Calculated properties

- indium gallium zinc oxide (InGaZnO4) [P2/m], (Hf_In + Zn_Ga) complex, Ga and Zn ordered in rows, charge +1, spin 1/2, on the In site with 6 O at a mean 2.19 Å, about Cs symmetry, nucleus: Zn with 4 O at 1.96 to 1.99 Å, part of the defect, 2.64 Å from the atom with the most spin: DD-PBE0 on HSE06 geometries C_Q(⁶⁷Zn) 3.50 MHz, net unpaired spin inside the atomic Voronoi polyhedron 0.003 electrons
- B4 zinc monoxide, (Na_Zn + V_O) complex, charge 0, spin 1/2, about Cs symmetry, nucleus: Zn with 3 O at 1.93 to 1.94 Å, with the most spin, mean of 2 alike: r2SCAN on HSE06 geometries (remark: this charge is never the stable one) C_Q(⁶⁷Zn) 39.5 MHz, net unpaired spin inside the atomic Voronoi polyhedron 0.179 electrons
- bixbyite diindium trioxide [Ia-3], (Ti_In + Zn_In) complex, charge +1, spin 1/2, on the In site with 6 O at a mean 2.19 Å and the In site with 6 O at a mean 2.19 Å, about C1 symmetry, nucleus: Zn with 4 O at 1.98 to 2.13 Å, part of the defect, 2.68 Å from the atom with the most spin: DD-PBE0 on HSE06 geometries (remark: a lower, rearranged state exists) C_Q(⁶⁷Zn) -9.16 MHz, net unpaired spin inside the atomic Voronoi polyhedron 0.001 electrons
- 2H-aluminium nitride, Zn_Al center, charge 0, spin 1/2, about C3v symmetry, nucleus: Zn with 4 N at 1.97 to 2.23 Å, part of the defect, 2.23 Å from the atom with the most spin: DD-PBE0 on HSE06 geometries C_Q(⁶⁷Zn) 55.1 MHz, net unpaired spin inside the atomic Voronoi polyhedron 0.047 electrons